{"formula": "amorphous InGaZnO4 of low density (5.53 g/cm³)", "case": "hydroxyl's O at interstitial H (charge +1)", "xc": "HSE06 on r2SCAN geometries", "remark": "such values missed their lab check; a learned potential made the glass; some sites aren't minima in HSE06; some sites include a lasting rearrangement of the glass", "mean absolute ¹⁷O NQCC (C_Q) of 32 oxygen sites [MHz]": 5.98, "smallest magnitude of C_Q = e²qQ/h for ¹⁷O among 32 sites [MHz]": 3.24, "highest absolute value of C_Q(¹⁷O) across 32 sites [MHz]": 7.48, "SD (1σ) of abs(C_Q) for ¹⁷O over 32 sites [MHz]": 0.98, "mean abs(C_Q) of ¹⁷O bonded to 1 Ga and 2 Zn (5 sites) [MHz]": 6.07, "size of the quadrupole coupling C_Q of ¹⁷O (mean over the 4 sites where it's bonded to 2 In) [MHz]": 6.37}